formula; space group; system; method; remark; result
hydroxylated monoclinic HfO2(-111) slab carrying 2.3 bridging and 2.3 terminal OH groups per square nanometer; -; band of the Mo-O stretch of O bonded to Hf and Mo (one mode per cell) at the reacting site after the step O-MoF5* + H2O → O-MoF4(OH)* + HF (earlier: MoF6 binds at O-H and loses F as HF), A_cell = 1.3 nm²; PBEsol; "not checked against measurements; other bonds also changed, which the equation doesn't show; the product may have lower forms"; infrared intensity (per cell, field normal to the surface) 0.2 km/mol
wurtzite AlN; P63mc; Zr–Zn complex (Zr_Al–Zn_Al), charge -1, spin 1/2, about Cs symmetry, nucleus: Al with 4 N at 1.84 to 1.90 Å, 3.26 Å from the atom with the most spin, mean of 2 alike; r²SCAN on HSE06 geometries; -; net spin on the atom (in its Voronoi cell) 0.008 electrons
Y/P-codoped HfO2 in the antipolar Pbca phase, 9.38 cation% Y and 9.38 cation% P; -; fully relaxed, single Hf26Y3P3O64 SQS; r²SCAN+rVV10; not checked against measurements; "shortest edge of the pseudocubic cell 5.055 Å; middle edge of the pseudocubic cell 5.108 Å; longest edge of the pseudocubic cell 5.231 Å"
amorphous ternary oxide containing indium and zinc in a mole ratio of 1 to 1; -; "O atom (bonded to 3 In and 1 Zn; 2.81 Å from the defect) at an O vacancy holding one H (charge +1; as H on metal; the missing O was bonded to 1 In and 3 Zn; nearest metals In at 1.8 Å, Zn at 2.1 Å, Zn at 2.3 Å, Zn at 3.1 Å and Zn at 3.3 Å)"; LAK on r²SCAN geometries; "such values missed their lab check; a learned potential made the glass; includes a lasting rearrangement of the glass"; quadrupole coupling C_Q of ¹⁷O 2.37 MHz
BN; F-43m; interstitial Cr, neutral; PBEsol (partly with r²SCAN force constants) + T-matrix and Boltzmann transport; "the same calculation in r2SCAN missed its lab check; may not be converged in the phonon mesh; from a small supercell, whose images affect the defect strongly; rough, as a distortion around the defect is nearly unstable"; "threshold defect concentration (lowering the lattice thermal conductivity at 300 K by 10%) 1.5e+18 cm⁻³; threshold defect concentration (lowering the lattice thermal conductivity at 300 K by 50%) 1.9e+19 cm⁻³"
cubic Ir; Fm-3m; substitutional Mn-Mn pair on Ir sites, AFM pair configuration, d = 2.73 Å vs 2.72 Å on the ideal lattice, 4 host neighbors in common, 108-site cell; r2SCAN; -; "change in the relaxation volume on pairing 0.1 Å³; largest displacement of a host atom 0.02 Å; Bader charge of Mn 0.95 e; shortest Mn-Ir distance 2.71 Å; displacement of Mn off the lattice site 0.00 Å"
pristine GaAs(110); -; intact adsorbed H2S, θ = 0.74 nm⁻²; r²SCAN on r²SCAN+rVV10 geometries; -; shift of the vacuum level by the adsorbate (relative to the adsorbate-free surface) -0.18 eV
Si(100)-(2×1):Cl with one Cl on each dimer atom; -; "etch step (*Ge)2(*GeCl)SiCl + Cl(g) → (*Ge)(*GeCl)SiCl2 + *Ge• (Cl• breaking the Si-Ge back bond, from the Si side; Ge in place of three of the site's Si neighbours), A = 1.18 nm² per surface cell"; RPBE//r²SCAN+rVV10; "not checked against measurements; its electronic state is in doubt; without the halogen atom's spin-orbit coupling"; reaction energy (from the separated reactants to the product) -0.92 eV
*H2O2 → *OOH + *H on CH2CHCH2*-precovered Rh(111), 3.0 CH2CHCH2* nm⁻²; -; lateral cell area: 1.01 nm²; rev-vdW-DF2; "this method missed its lab check on clean surfaces' barriers; any barrier to entering the layer is left out; a reactant or product has no intact minimum"; energy of the transition state relative to the gas-phase reactant -0.13 eV
bare Co(0001); -; reaction W(CO)6 → W(CO)5* + CO* (dissociative adsorption), 0.84 nm² cell; r²SCAN+rVV10; not checked against measurements; "adsorption energy before reaction (negative if bound) -2.64 eV; reaction energy (from the separated reactants to the product) -2.85 eV; reaction energy (from the separated reactants to the product, at the best site found) -3.01 eV"
Ru(0001)/w-AlN(0001)/Ru(0001) junction in short circuit; -; 8 cation planes thick, hcp Ru strained to fit the film, abrupt single-domain model, with 1/3 N added for each outermost cation at its top interface, polarized away from the top interface; TASK on r²SCAN+rVV10 geometries; not checked against measurements; out-of-plane electric field in the film (negative if it opposes the polarization) 4.2 MV/cm
aqueous cleavage of the In-N bond of In(OH)F(H2O)-NHIn(OH)2(H2O) (a cluster model of InN) by H2O2 (keeping its O-O bond); -; 3 additional explicit waters, etchant concentration 1 mol/L, via initial coordination of the entering group to the metal; PBE0-D3(BJ)/SMD//B3LYP-D4; "this method missed its lab check; the metal has fewer neighbors than in many solids, so may react far more easily than its film; the metal may hold too few waters; ωB97M-V's barriers on metals are below measured ones; forms with a further bridge, which can be much lower, were left out"; "Gibbs energy barrier at 25 °C (largest rise from the reactants or any minimum reached first, even off the path) 61.5 kJ/mol; log10 of the Eyring rate per bond in s⁻¹ (25 °C, 1 mol/L of etchant) 2.0"
wurtzite ZnO; P63mc; Cr-for-Zn substitution, orientation-averaged, defect charge +2, spin moment 2 μB, neglecting scattering by free electrons and holes; PBEsol (partly with r²SCAN force constants) + T-matrix and Boltzmann transport; "the same calculation in r2SCAN missed its lab check on dopants that give free carriers; the defect's scattering is probably a little low; leaves out scattering by the defect's spin or reorientation"; "threshold defect concentration (lowering the lattice thermal conductivity at 300 K by 10%) 3.2e+19 cm⁻³; threshold defect concentration (lowering the lattice thermal conductivity at 300 K by 50%) 4.7e+20 cm⁻³"
bare Cu(100) slab; -; O atom (bonded to Mo, and to 2 Cu of the surface) of intact adsorbed MoO2Cl2, θ = 0.99 nm⁻²; r²SCAN on r²SCAN+rVV10 geometries; at best metastable, as a reacted form is lower; "Bader charge of O (ground state) -0.97 e; Bader charge of O (with the core hole, counting its charge) -0.70 e; adsorbate's gain of Bader electrons with the core hole (which overstates the charge transfer) 0.84"
Co_6 cluster on α-cristobalite SiO2(101) (2.4 OSiMe3/nm², 2.4 OH/nm²); -; lowest-energy structure found, unreacted with the surface; PBEsol; "the same calculation in r2SCAN+rVV10 missed its lab check; may include a change of the surface itself; an atom lies within the surface; includes the cost of raising sunken adatoms to the surface; a lower flat form between the capping groups may have been missed; rests on an intact structure that is metastable against reacting with the surface; a cluster changed between flat and heaped in this method; the flat form may be barely stable, or a saddle; the flat form isn't level"; "binding energy per atom against isolated adatoms (positive if bound) 2.72 eV; energy to detach one atom as an isolated adatom 3.78 eV"
interstitial H in a heterostructure of monoclinic HfO2(010) between Mo(110) electrodes; -; in m-HfO2, 3.5 Å from the electrode surface plane at interface 1, areal density 9.4×10¹³ cm⁻²; LAK; "one site in one model; the defect moves or rebonds away from this site; only one void was searched; not checked against measurements"; formation energy at the electrode's Fermi level (against H2 molecules) 0.47 eV
amorphous ternary oxide containing gallium and zinc in a mole ratio of 1 to 1; -; "Ga atom (with a share of the trapped electrons; neighbours O at 1.82 and 1.89 Å; nearest metal Ga at 2.43 Å; 1.2 Å from the defect) at an O vacancy (charge 0; the missing O was bonded to 2 Ga and 1 Zn; nearest metals Ga at 1.2 Å, Ga at 1.7 Å, Zn at 2.7 Å, Ga at 3.1 Å and Zn at 3.3 Å)"; HSE06 ΔSCF on r²SCAN geometries; "not checked against measurements; a learned potential made the glass"; core-level Ga 2p binding-energy shift (relative to its element's mean in the defect-free film) 0.16 eV
the aqueous oxidation of the Si-Si bond of Si(SiH3)3-SiH3 (a cluster model of silicon) by ClO⁻; -; 3 further explicit waters, etchant at 1 mol/L, multistep oxidation; ωB97M-V/SMD//B3LYP-D4; this method missed its lab check; "Gibbs energy of the reactant complex relative to the separated reactants (25 °C) 39.4 kJ/mol; Gibbs energy of the intermediate relative to the separated reactants (with the bond whole, 25 °C) 40.9 kJ/mol; Gibbs energy of the second transition state relative to the separated reactants (Si-O forms, Si-Si breaks and O-Cl breaks, 25 °C) 53.7 kJ/mol; Gibbs energy of the product complex relative to the separated reactants (25 °C) -436.2 kJ/mol"
amorphous multicomponent oxide with In, Ga and Zn cations in a mole ratio of 5:1:6; -; "O atom (bonded to 1 In, 1 Ga and 2 Zn; 3.09 Å from the defect) at an O vacancy with one H 2.7 Å away (charge -1; as H on metal; the missing O was bonded to 2 In and 2 Zn; the metals nearest to the vacant site are In at 1.7 Å, Zn at 1.9 Å, In at 2.0 Å, Zn at 2.7 Å and Ga at 3.6 Å)"; HSE06 on r²SCAN geometries; "such values missed their lab check; a learned potential made the glass; it may ionize in a larger cell; metals trap two of the electrons, and in HSE06 such forms are almost never as stable as charge +1; the sign means little, as η is near 1"; quadrupole coupling C_Q of ¹⁷O -1.92 MHz
amorphous multicomponent oxide with In, Ga and Zn cations in a mole ratio of 1:3:6; -; "Zn atom (bonded to 4 O; 3.73 Å from the defect) at an O vacancy (charge 0; the missing O was bonded to 1 Ga and 2 Zn; nearest metals Zn at 1.3 Å, Ga at 1.6 Å, Ga at 2.8 Å, Zn at 2.9 Å and Zn at 3.4 Å)"; LAK on r²SCAN geometries; "such values missed their lab check; a learned potential made the glass"; quadrupole coupling C_Q of ⁶⁷Zn 32.6 MHz
sapphire (Al2O3); -; Mg–C complex (Mg_Al–C_Al), ground-state structure at each charge state q; DD-r²SCAN; not checked against measurements; "relaxation volume (charge +1, Fermi level at the valence band top) 6.4 Å³; relaxation volume (charge +1, Fermi level at the conduction band bottom) 14.4 Å³"
monoclinic ZrO2; P21/c; As on Zr's site, net spin 0 μB at charge +1 and 1 μB at charge 0; DD-r²SCAN; "one charge is never the lowest (negative U); the host also self-traps holes; such values missed their lab check"; "vertical emission energy if radiative (hole capture at charge 0) 1.04 eV; vertical photoionization energy (hole release from charge +1) 5.41 eV"
hydrogenated a-SiC containing 42 atom % H (Si40C44H60 supercell); -; reaction Si-CH3 + HBr → Si-Br + CH4 of one molecule with one Si-CH3 bond, one site picked for a low TS, d(Si–C) = 1.88 Å, CN(attacked Si) = 4 C, CN(leaving C) = 3 H + 1 Si, angles to the bond at C = 106°, 108°, 120°; transition-state theory on r²SCAN+rVV10; "not checked against measurements; the glass is a bond-switching model; no tunnelling or back reaction"; log10 of the prefactor in s⁻¹ (including the zero-point term, 900 °C) 13.1
amorphous multicomponent oxide with In, Ga and Zn cations in a mole ratio of 3:2:1; -; "Ga atom (neighbours O at 1.84, 1.84 and 1.95 Å; H at 1.60 Å; nearest metal Zn at 2.83 Å; 1.6 Å from the defect) at an O vacancy holding one H (charge +1; as H on metal; the missing O was bonded to 1 In, 1 Ga and 2 Zn; nearest metals Ga at 1.9 Å, Zn at 2.3 Å, In at 2.5 Å, Zn at 2.6 Å and Ga at 3.2 Å)"; r²SCAN ΔSCF; "not checked against measurements; a learned potential made the glass; includes a lasting rearrangement of the glass; without the cell's charged background, about 0.2 eV higher per unit of positive charge"; core-level Ga 2p binding-energy shift (relative to its element's mean in the defect-free film) 0.46 eV